Calculated properties

dimerized Si(100) (2×1) with a single Br chemisorbed on every dimer atom, one impact of a neutral 50 eV Ar atom, normal incidence aimed 0.93 Å from Br and 0.70 Å from Si, the first 2.1 Å above the top and the second at the top, slab at 0 K; r²SCAN molecular dynamics (remark: not checked against measurements; one trajectory, not a mean); number of the slab's bonds left broken (between the atoms that remain, after relaxing): 1; number of new bonds in the slab (between the atoms that remain, after relaxing): 1
unpassivated a-Al<sub>2</sub>O<sub>3</sub>, one impact of a neutral 25 eV Ar atom, θ = 0°, aim point 0.1 Å from the topmost Al, impact parameter 0.10 Å to an Al 0.5 Å below the top and 1.69 Å to an O at the top, T = 0 K; r²SCAN molecular dynamics (remark: not checked against measurements; one trajectory, not a mean; a learned potential made the glass); number of the slab's bonds left broken (between the atoms that remain, after relaxing): 1; number of new bonds in the slab (between the atoms that remain, after relaxing): 3
pristine tungsten (110) surface, one impact of a neutral 50 eV Ar atom, 0° incidence along the surface normal, b = 1.57 Å and b = 1.69 Å for two top-layer W atoms, T<sub>s</sub> = 0 K; RPBE molecular dynamics (remark: not checked against measurements; one trajectory, not a mean); number of the slab's bonds left broken: 0.00
dimerized Si<sub>0.5</sub>Ge<sub>0.5</sub>(100) (2×1) with one Cl adsorbed on every dimer atom, one impact of a neutral 25 eV H atom, normal incidence, aimed 0.1 Å from the highest Si atom, on a line passing 0.64 Å from an Cl 1.9 Å above the top and 0.10 Å from an Si at the top, slab at 0 K; r²SCAN molecular dynamics (remark: not checked against measurements; one trajectory, not a mean); number of the slab's bonds left broken: 0.00